Calculated properties

K2Na4BaSr2O6 (P-3m1) by r²SCAN+rVV10 → volume per atom 17.0 Å³ per atom
Sc12Cs5O8N8 (001) (P2/m, #10) by r²SCAN+rVV10 → E_vac − EF 2.02 eV